DFT results

formula  symmetry  case  functional  remark  energy of substitution [eV]
monoclinic ordered In₀.₅Al₀.₅N  Cm  C_N defect (next to 3 Al and 1 In), under +1% of biaxial strain in the (10-10) plane (on the ordered crystal's own axes), 1 in 16  PBEsol+D3  doubtful: it includes the strain energy of another functional's geometry  4.30
wurtzite ZnSe  P6₃mc  Cl_Se defect, 1 in 18  SevenNet-l3i5 (machine-learned potential)  -  -0.15
cubic ordered Sn₀.₂₅Si₀.₇₅C  P4̄3m  N_C defect, 1 in 16  TPSS  doubtful: it includes the strain energy of another functional's geometry  -0.04
LiF  I4/mmm  Zn substituting for Li, under +0.5% of biaxial strain in the (001) plane, 1 in 16  SevenNet-0 (machine-learned potential)  -  4.13
hexagonal Al1 Cu1  P6̄m2  In_Cu defect, 1 in 18  r2SCAN meta-GGA  doubtful  2.01
WRuO4  Cmmm  N substituting for O (next to 2 Ru and 1 W), under -2% of biaxial strain in the (010) plane ({110} on the underlying tetragonal axes), 1 in 16  DFT (PBEsol)  doubtful: it includes the strain energy of another functional's geometry  2.08
monoclinic Mn1 Ni9 Pt2  P2/m  Ag_Pt defect, 1 in 4  PET-OMat-S (machine-learned potential)  -  1.07
orthorhombic Ba3 S6 Sc2  Fmmm  La_Ba defect (13-fold site), 1 in 9  DFT (PBEsol)  -  0.33
VMoB4  Pmmm  W substituting for V, 1 in 4  SevenNet-l3i5 (machine-learned potential)  -  1.74
trigonal Nb1 S4 Sn1  P3̄m1  In_Sn defect, 1 in 4  MACE-MPA-0 (machine-learned potential)  doubtful: it includes the strain energy of another functional's geometry  0.30
GaAlP2  R3m  Ge substituting for Al, 1 in 7  PBEsol+D3  doubtful: it includes the strain energy of another functional's geometry  1.02
rhombohedral Mg1 N2 Sn1  R3m  O_N defect (next to 3 Mg and 1 Sn), 1 in 14  SevenNet-0 (machine-learned potential)  -  -3.96